Calculations on Sr2NpMoO6 [P21/c] with r²SCAN+U yield an O 2p orbital occupancy per atom of 4.9 and an O 2p-band center vs. VBM (occupied states) of -3.78 eV.
Calculations on CdAsSe2Cl [C2/m, #12] with r²SCAN+rVV10 yield a Cd 4d orbital occupancy per atom of 10, a Cd 4d-band center vs. VBM (occupied states) of -8.13 eV, an As 4s orbital occupancy per atom of 1.9, an As 4s-band center vs. VBM (occupied states) of -10.20 eV, an As 4p orbital occupancy per atom of 2.7 and a Se 4p orbital occupancy per atom of 4.5.
With r2SCAN, we obtain for SrAu2ZnSi [I-4m2, #119] an Au 5d orbital occupancy per atom of 9.7, an EF-referenced center of mass of the occupied Au 5d partial DOS of -5.20 eV, a Zn 3d orbital occupancy per atom of 10, an EF-referenced center of mass of the occupied Zn 3d partial DOS of -7.78 eV, a Si 3p orbital occupancy per atom of 3.5 and an EF-referenced center of mass of the occupied Si 3p partial DOS of -3.27 eV.
Calculations on NiRhCuGe [F-43m, #216] with r2SCAN yield a Ge 4s orbital occupancy per atom of 1.4, an EF-referenced center of mass of the occupied Ge 4s partial DOS of -10.24 eV, a Ge 4p orbital occupancy per atom of 3.0 and an EF-referenced center of mass of the occupied Ge 4p partial DOS of -4.96 eV.
Calculations on CaLaPuO6 [P-31c] with r²SCAN+U yield a Pu 5f orbital occupancy per atom of 4.7, a Pu 5f-band center vs. VBM (occupied states) of -1.82 eV, an O 2p orbital occupancy per atom of 4.6 and an O 2p-band center vs. VBM (occupied states) of -1.87 eV.
Calculations on Nd2Zn6Ge3 [P-62m, #189] with r2SCAN yield a Nd 5d orbital occupancy per atom of 2.6, an EF-referenced center of mass of the occupied Nd 5d partial DOS of -2.87 eV, a Zn 3d orbital occupancy per atom of 10, an EF-referenced center of mass of the occupied Zn 3d partial DOS of -8.06 eV, a Ge 4s orbital occupancy per atom of 1.5 and an EF-referenced center of mass of the occupied Ge 4s partial DOS of -9.42 eV.
With r2SCAN, we obtain for Ca2AuGe3 [Fddd] an Au 5d orbital occupancy per atom of 9.7, an EF-referenced center of mass of the occupied Au 5d partial DOS of -5.54 eV, a Ge 4s orbital occupancy per atom of 1.4, an EF-referenced center of mass of the occupied Ge 4s partial DOS of -9.28 eV, a Ge 4p orbital occupancy per atom of 3.4 and an EF-referenced center of mass of the occupied Ge 4p partial DOS of -3.31 eV.
With r2SCAN, we obtain for La2TiPd3As4 [P-4m2, #115] a Pd 4d orbital occupancy per atom of 9.2, an EF-referenced center of mass of the occupied Pd 4d partial DOS of -3.79 eV, an As 4s orbital occupancy per atom of 1.6, an EF-referenced center of mass of the occupied As 4s partial DOS of -11.70 eV, an As 4p orbital occupancy per atom of 3.6 and an EF-referenced center of mass of the occupied As 4p partial DOS of -3.94 eV.
Calculations on ThSe4Br6 [P-1, #2] with r²SCAN+rVV10 yield a Th 6d orbital occupancy per atom of 2.1, a Th 5f orbital occupancy per atom of 0.6, a Th 5f-band center vs. VBM (occupied states) of -0.98 eV, a Se 4p orbital occupancy per atom of 3.8, a Br 4p orbital occupancy per atom of 5.3 and a Br 4p-band center vs. VBM (occupied states) of -1.35 eV.
Calculations on Hf3Mo2Zn [Cmmm] with r2SCAN yield a Hf 5d orbital occupancy per atom of 3.1, an EF-referenced center of mass of the occupied Hf 5d partial DOS of -1.76 eV, a Mo 4d orbital occupancy per atom of 5.5, an EF-referenced center of mass of the occupied Mo 4d partial DOS of -1.49 eV, a Zn 3d orbital occupancy per atom of 9.9 and an EF-referenced center of mass of the occupied Zn 3d partial DOS of -7.16 eV.
With r²SCAN+rVV10, we obtain for C6H12N2O8 [P2_1/c, #14] a N 2p orbital occupancy per atom of 3.9 and a N 2p-band center vs. VBM (occupied states) of -6.94 eV.
Calculations on TiNbMo [Fmm2, #42] with r2SCAN yield a Ti 3d orbital occupancy per atom of 2.8, an EF-referenced center of mass of the occupied Ti 3d partial DOS of -1.24 eV, a Nb 4d orbital occupancy per atom of 4.3, an EF-referenced center of mass of the occupied Nb 4d partial DOS of -1.85 eV, a Mo 4d orbital occupancy per atom of 5.3 and an EF-referenced center of mass of the occupied Mo 4d partial DOS of -2.13 eV.
With r2SCAN, we obtain for La6CO3N2 [C2/m, #12] a La 5d orbital occupancy per atom of 1.6, an EF-referenced center of mass of the occupied La 5d partial DOS of -2.77 eV, a La 4f orbital occupancy per atom of 0.2, an EF-referenced center of mass of the occupied La 4f partial DOS of -2.67 eV, a C 2p orbital occupancy per atom of 3.1 and an EF-referenced center of mass of the occupied C 2p partial DOS of -1.33 eV.
With r2SCAN, we obtain for HfCu8In3 [R3m] an In 5p orbital occupancy per atom of 2.6 and an EF-referenced center of mass of the occupied In 5p partial DOS of -4.00 eV.
Calculations on Ta3NbC2As2 [P3m1, #156] with r2SCAN yield an As 4s orbital occupancy per atom of 1.5, an EF-referenced center of mass of the occupied As 4s partial DOS of -12.31 eV, an As 4p orbital occupancy per atom of 3.7 and an EF-referenced center of mass of the occupied As 4p partial DOS of -4.36 eV.
With r²SCAN+rVV10, we obtain for PbGdAgTe3 [P2_1/m, #11] a Gd 4f orbital occupancy per atom of 7.1, a Gd 4f-band center vs. VBM (occupied states) of -5.23 eV, a Te 5s orbital occupancy per atom of 1.8, a Te 5s-band center vs. VBM (occupied states) of -10.70 eV, a Te 5p orbital occupancy per atom of 4.5 and a Te 5p-band center vs. VBM (occupied states) of -2.05 eV.